First-principles data

compound & space group & system & functional & remark & result \\
\hline
Ti2FeCo3GaGe & Cmme & - & r2SCAN meta-GGA & - & cell volume per atom 12 Å³ per atom \\
Ti3Ga2N2 & P-3m1 & - & r2SCAN meta-GGA & - & B_0 162 GPa \\
TiTa2WP4 & Pmm2 & (001) slab & RPBE & on the Ti side of (001), with the saddle 0.44 eV below the gas & activation barrier E_a for dissociating gaseous N2 on the surface, calculated with the RPBE functional 0.00 eV \\
Ba16SrV7I48 & P-1 & - & r2SCAN+U+rVV10 & - & theoretical E_gap 2.9 eV \\
BiScO4 & I41md & - & r2SCAN+rVV10 & - & formation enthalpy -2.2 eV atom⁻¹ \\
In2Ge2O7 & Fd-3m & - & the study of doping limits (r2SCAN, against HSE06's band edges) & - & p-type doping limit above the VBM 1.54 eV; depth of the n-type pinning level below the bottom of the conduction band -0.88 eV \\
Ba3Sr2Sn4O13 & P4/mmm & - & r2SCAN+rVV10 & - & modulus of rigidity (G) 92 GPa; E-modulus 229 GPa \\
Li2(NH3)Te & P3m1 & - & vdW-DF3-opt2 & - & theoretical E_gap 2.3 eV \\